DFT results

| Formula | Symmetry | Functional | Remark | Hole effective mass mh* harmonically averaged over directions [m0] |
|---|---|---|---|---|
| ordered AlGaMg0.5Zn0.5O4 | Imm2 | DFT-r2SCAN | doubtful | 2.208 |
| SnZrSr2O6 | I4/m | DFT (LDA) | doubtful | 2.381 |